DFT results

SOGGA run on Nb₅Te₄(1 0 1) surface (I4/m, #87), 10.3-Å-thick slab finished: density of states within about 0.2 eV of the Fermi energy = 0.597 states/eV per atom
GGA-PBEsol run on LiYbPb(112̄0) surface (P6̄m2, #187), 7.3-Å-thick slab finished: density of states within about 0.2 eV of the Fermi energy = 3.599 states/eV per atom
optB88-vdW run on Ti₄TaRu(0 1 0) surface (C2/m, #12), 11.1-Å-thick slab finished: density of states within about 0.2 eV of the Fermi energy = 1.315 states/eV per atom
HISS+SOC run on Ca2PdAu (Fm-3m), (110) surface, 5.0 Å film (remark: doubtful) finished: density of states within about 0.2 eV of the Fermi energy = 0.416 states/eV per atom
r²SCAN+rVV10 run on Hf₂Ni₃Cu₄(0 0 1) surface (C2/m, #12), 6.0-Å-thick slab finished: density of states within about 0.2 eV of the Fermi energy = 0.772 states/eV per atom
HSE run on Ca₂MgAu (P4/mmm, #123) (remark: doubtful) finished: density of states within about 0.2 eV of the Fermi energy = 0.583 states/eV per atom
r²SCAN+rVV10 run on NiCo₂Ge₂(112̄0) surface (P6̄m2, #187), 5.8-Å-thick slab (remark: not the ground state) finished: density of states within about 0.2 eV of the Fermi energy = 0.711 states/eV per atom, spin polarization ratio near the Fermi energy = -31.57 %, largest single-site spin moment (m_max) = 1.506 μ_B
optB88-vdW run on Mg₄PtPdGe₂ (P6̄m2, #187) finished: density of states within about 0.2 eV of the Fermi energy = 0.232 states/eV per atom
r²SCAN+SOC run on Pt₂B(0 1 0) surface (Pnnm, #58), 11.2-Å-thick slab (remark: doubtful) finished: density of states within about 0.2 eV of the Fermi energy = 0.440 states/eV per atom
optB88-vdW run on Ti2TaMo6 (C2/m), (010) surface, 6.6 Å film finished: density of states within about 0.2 eV of the Fermi energy = 1.203 states/eV per atom
r²SCAN run on Co3Cu (R-3m) finished: density of states within about 0.2 eV of the Fermi energy = 0.687 states/eV per atom, mean Fermi velocity ⟨vF⟩ = 4.201 10⁵ m/s, spin polarization ratio near the Fermi energy = -61.73 %, largest single-site spin moment (m_max) = 1.905 μ_B
HSE run on ScZrPtPd, (110) film, about 9 Å thick, with Cu for the outermost Pd finished: density of states within about 0.2 eV of the Fermi energy = 0.649 states/eV per atom
GAM run on La₃CoGa₃Sn₂(101̄0) surface (P6̄2m, #189), 6.4-Å-thick slab finished: density of states within about 0.2 eV of the Fermi energy = 0.752 states/eV per atom
r²SCAN run on FeGaGe(0 1 0) surface (Fddd, #70), 4.3-Å-thick slab finished: density of states within about 0.2 eV of the Fermi energy = 0.431 states/eV per atom, spin polarization ratio near the Fermi energy = -43.01 %, largest single-site spin moment (m_max) = 2.718 μ_B
GGA-PBEsol run on Fe₈Ga(1 1 0) surface (I4/mmm, #139), 17.9-Å-thick slab finished: density of states within about 0.2 eV of the Fermi energy = 1.065 states/eV per atom, spin polarization ratio near the Fermi energy = -0.94 %, largest single-site spin moment (m_max) = 2.464 μ_B
GGA-PBEsol run on HfNi₂Si₂ (P4/nmm, #129) finished: density of states within about 0.2 eV of the Fermi energy = 0.435 states/eV per atom, Voigt–Reuss–Hill shear modulus = 71.79 GPa, Young's modulus (Voigt–Reuss–Hill average) = 191.6 GPa, elastic tensor component C11 = 280.8 GPa, elastic tensor component C12 = 122.5 GPa, elastic tensor component C13 = 173.2 GPa